Simulation summary

DFT (r2SCAN) predicts that oxygen-site nitrogen (NO) in cubic indium sesquioxide (charge state -1) (remark: such values missed their lab check, which had only other elements) has an average change in indium 3d binding energy from its perfect-crystal value for 3 atoms 2.1 Å from the defect center (initial-state approximation) of -0.59 eV and an In 3d XPS binding energy shift from the pristine host (initial-state approximation, one atom 2.2 Å away from the defect center) of -0.60 eV.